First-principles data

Crystal	Symmetry	Method	Average effective mass of holes [m0]
FeRuP8	C2	r2SCAN, averaged at 300 K	0.459